First-principles data

VReBr6 (R-3) | r²SCAN+U | mass per unit volume 5.60 g/cc
KFe2InO5 (C2/c) | r²SCAN+U | magnetic moment 0.00 μB/atom
CdMn3S4 (P-43m) | r²SCAN | formation energy -1.03 eV per atom
MnZn2As2 (P-3m1) | r²SCAN+rVV10 | largest local moment 4.39 Bohr magnetons | saturation magnetisation μ_0M_s 0.00 T | E(lowest non-FM order) − E(FM) -33 meV per magnetic atom
Sr2LaVO6 (Cmc2_1), no spin | r²SCAN | formation energy -3.25 eV per atom
K2TlH3S3 (R3), start: HSE06 | derived from G₀W₀@HSE06 | G₀W₀ quasiparticle gap opening relative to HSE06 1.18 eV
CrRuO4 (I4_1md) | r²SCAN+U | cell volume per atom 10.2 Å3/atom
BaFeNiAs2 (P4/nmm) | r²SCAN | magnetic moment 0.00 μB/atom